HfOs4Zn2Ge [P4/mmm] / MACE-MPA-0 (machine-learned potential) / formation energy: 0.04 eV atom⁻¹